Simulation summary

| Crystal | Symmetry | System | Functional | Lowest optical phonon frequency at Γ (imaginary shown as negative) [1/cm] |
|---|---|---|---|---|
| NaO4I | I41/a | - | CHGNet 0.3.0 (machine-learned potential) | -80.66 |
| Ga2PAs | Pmn21 | +2% biaxial strain in the (001) plane, other dimensions held | DFT (PBEsol) | 76.75 |